Computed values

* Ta4N3 [I4/mmm], interstitial C, most stable site, C next to 6 Ta, C taken from diamond: RPBE on rescaled r2SCAN geometries (remark: not checked against measurements) dissolution energy neglecting zero-point vibrations -0.38 eV
* amorphous SiOₓ with x = 1.5 (modelled as Si44O66), one N2 molecule, at one cell's lowest site, centred 3.29 Å from the nearest atom of the undisturbed glass, closest contact N to O 3.18 Å: r2SCAN+rVV10 (remark: not checked against measurements; the glass is a bond-switching model) incorporation energy relative to the isolated gas species (negative if bound) -0.33 eV, zero-point energy (ZPE) contribution to the energy of solution 0.02 eV
* interstitial gallium impurity in amorphous hydrogenated silicon-rich nitride (SiN:H, 13% H), net charge +1, Fermi energy at midgap, cell average over ground-state sites: r2SCAN+rVV10 on r2SCAN geometries (remark: not checked against measurements; the glass is a bond-switching model) solution energy relative to bulk Ga 1.23 eV, solution energy relative to a free Ga atom -1.80 eV
* tantalum nitride (TaN) [P-6m2], beryllium replacing nitrogen (Be_N), rich limits from the elemental reference phases or the onset of spontaneous vacancy formation, neglecting secondary compound phases: RPBE on r2SCAN geometries (remark: not checked against measurements; may not be converged with the cell's size) dissolution energy of Be from bulk Be (Ta-rich) 3.56 eV, dissolution energy of Be from bulk Be (N-rich) 5.45 eV
* nickel disilicide (NiSi2) [Fm-3m], gold replacing silicon (Au_Si), rich limits from the elemental reference phases or the onset of spontaneous vacancy formation, neglecting secondary compound phases: DFT-r2SCAN (remark: not checked against measurements) dissolution energy of Au from bulk Au (Ni-rich) -0.22 eV, dissolution energy of Au from bulk Au (Si-rich) -0.05 eV
* molybdenum mononitride (MoN) [Pnma], zinc replacing molybdenum (Zn_Mo), rich limits from the elemental reference phases or the onset of spontaneous vacancy formation, neglecting secondary compound phases: optB86b-vdW on r2SCAN geometries (remark: not checked against measurements; the perfect host can distort, which makes this less sure) dissolution energy of Zn from bulk Zn (Mo-rich) 1.54 eV, dissolution energy of Zn from bulk Zn (N-rich) 0.47 eV
* interstitial Ge in amorphous Si4O5N2, net charge +1, Fermi energy at midgap, cell average over ground-state sites: DFT-r2SCAN (remark: not checked against measurements; a learned potential made the glass; charge or spin leaves the guest in some cells) solution energy relative to bulk Ge 1.99 eV, solution energy relative to a free Ge atom -1.88 eV
* interstitial Ir in amorphous Si4O5N2, net charge +1, Fermi energy at midgap, cell average over ground-state sites: PBEsol on r2SCAN geometries (remark: not checked against measurements; a learned potential made the glass; an electronic state is unsure) solution energy relative to bulk Ir 4.15 eV, solution energy relative to a free Ir atom -4.23 eV
* interstitial B in amorphous Ru37Ta37N26, starting positions at the largest voids, after relaxation, mean over sites: PBEsol on r2SCAN geometries (remark: not checked against measurements; a learned potential made the glass) solution energy relative to bulk B 0.06 eV
* Ta4N5 [I4/m], interstitial F, most stable site, F next to 6 N and 3 Ta, F taken from F2 gas: PBEsol on rescaled r2SCAN geometries (remark: not checked against measurements) dissolution energy neglecting zero-point vibrations 0.58 eV, heat of solution with the ZPE correction calculated in r2SCAN 0.62 eV
* Ti2AlC [P63/mmc], magnesium replacing titanium (Mg_Ti): DFT-r2SCAN (remark: not checked against measurements) defect formation energy of dissolved Mg, chemical potentials fixed by bulk Mg and bulk Ti 2.51 eV
* diniobium nitride (Nb2N) [P-31m], antimony replacing nitrogen (Sb_N), most stable of the symmetry-inequivalent sites: DFT-r2SCAN (remark: not checked against measurements) solution energy of Sb relative to bulk Sb and N2 8.70 eV